Calculated properties

rhombohedral Al3CrO6 (R3) was studied in r2SCAN+U, where its E_f equals -3.13 eV/atom.

monoclinic calcium metavanadate (CaV2O6) (C2/m) was studied in r2SCAN, where its E_f equals -2.83 eV/atom. In experiments on it, the formation enthalpy is -2330 kJ/mol, or -2.683 eV/atom (298 K).

K2S2O6 (P321) was studied in r2SCAN, where its E_f equals -1.78 eV/atom. As measured, it has a formation enthalpy of -1736.7 kJ/mol, or -1.8 eV/atom (K1_1 type, 298 K).

Within r2SCAN+rVV10, monoclinic barium tellurite (BaTeO3) (P21/m) is found to have an E_f of -2.15 eV/atom.